r2SCAN + Landauer transport predicts that Zn at the coherent twin boundary of a Σ3 (111)[1-10] symmetric tilt bicrystal of fcc Rh (taking the place of rhodium atoms, 1.33 solute atoms per square nanometre) (remark: this method missed its lab check on pure metals' clean boundaries; may not be converged) has a segregation-induced change in GB specific resistance of 0.0751 fΩ m², an AR of 0.149 fΩ m², a mean electron reflection probability of 24.8 % and a Landauer conductance per unit cross-sectional area of 1.665 ×10¹⁵ S/m².
LDA + Landauer transport predicts that titanium at the Σ17 (410)[001] symmetric tilt grain boundary in fcc copper (taking the place of copper atoms, 1.26 solute atoms per square nanometre) (remark: the same calculation in r2SCAN missed its lab check on pure metals' clean boundaries; what a magnetic solute adds depends strongly on the functional; the functionals differ on the solute's moment; may not be converged; its magnetic state is unsure) has a segregation-induced change in GB specific resistance of 0.168 fΩ m², an AR of 0.294 fΩ m², a mean electron reflection probability of 25.1 % and a Landauer conductance per unit cross-sectional area of 0.8539 ×10¹⁵ S/m².
r2SCAN + Landauer transport gives the fcc Ir Σ9 (221)[1-10] symmetrical tilt grain boundary containing Co (taking the place of iridium atoms, 1.13 solute atoms per square nanometre) (remark: this method missed its lab check on pure metals' clean boundaries; what a magnetic solute adds depends strongly on the functional; may not be converged) a segregation-induced change in GB specific resistance of 0.058 fΩ m², an AR of 0.692 fΩ m², a mean electron reflection probability of 57.5 % and a Landauer conductance per unit cross-sectional area of 0.8309 ×10¹⁵ S/m².
LAK + Landauer transport predicts that the Cl-doped Σ9 (114)[1-10] symmetric tilt grain boundary in bcc W (interstitial dopant, areal concentration 2.35×10¹⁸ m⁻²) (remark: the same calculation in r2SCAN missed its lab check on pure metals' clean boundaries; may not be converged) has a segregation-induced change in GB specific resistance of 0.4 fΩ m², an AR of 1.94 fΩ m², a mean electron reflection probability of 59.8 % and a Landauer conductance per unit cross-sectional area of 0.3079 ×10¹⁵ S/m².